Simulation summary

Q: What does PBE give for Sb substituting for Ge in alpha-cristobalite GeO2 (space group P41212) (1 in 8)?
A: The total spin magnetic moment of the cell is 1 μ_B and the maximum site-projected spin moment is 0.349 μ_B.

Q: What does LDA give for Ge4 S1 Se1 Te2 (space group #6) (remark: doubtful: the gap is so narrow that the bands may be inverted)?
A: The hole effective mass (harmonic mean over directions) is 0.384 m₀.

Task: estimate the PBEsol result for the (010) surface plane of ordered In$_{0.25}$Al$_{0.75}$N (space group #8) (film thickness 8.0 Å).
Answer: surface energy per unit area 1.9 J m⁻²

Q: What does RPBE give for SnSi7C8 (space group F-43m)?
A: The hole effective mass (harmonic mean over directions) is 0.675 m₀.

Task: estimate the PBE+D3(BJ) result for NaAgGa2Br8 (space group Amm2).
Answer: hole effective mass (harmonic mean over directions) 3.123 m₀

Q: What does PW91 give for a neutral aluminum antisite on the scandium site (AlSc) in Al2 Ga1 O6 Sc1 (space group #146) (cell size N$_{atoms}$ = 40)?
A: The calculated largest energy gap near the Fermi level is 4.093 eV and the calculated energy gap between occupied and unoccupied states is 4.093 eV.

Q: What does LDA give for Te substituting for Br in a sheet of NiBr2 (1 in 24) (remark: doubtful: it includes the strain energy of another functional's geometry)?
A: The substitution energy is 1.7 eV.

Task: estimate the PBE+D3 result for the (100) surface of MgZnO2 (space group Pmn21) (6.6 Å film).
Answer: electron affinity 3.7 eV

Q: What does PBEsol give for a neutral sodium vacancy (VNa) in rock-salt sodium fluoride (cell size N$_{atoms}$ = 32)?
A: The total spin magnetic moment of the cell is 1 μ_B and the maximum site-projected spin moment is 0.084 μ_B.

Q: What does r2SCAN+rVV10 give for arsenic substituting for germanium (AsGe) (next to 4 Si) in Ge3 Si2 Sn1 (space group #156) (substituted fraction x = 1/12) (remark: doubtful: it includes the strain energy of another functional's geometry)?
A: The substitution energy is 0.5 eV.

Q: What does PBE give for silicon substituting for phosphorus (SiP) (next to 1 P) in CuPt-ordered In$_{0.5}$Ga$_{0.5}$P (substituted fraction x = 1/14) (remark: doubtful: it includes the strain energy of another functional's geometry)?
A: The substitution energy is 1.2 eV.

Q: What does rSCAN give for the (0001) surface plane of alpha-gallium(III) oxide (space group #167) (film thickness 9.1 Å)?
A: The ionization potential is 7.3 eV.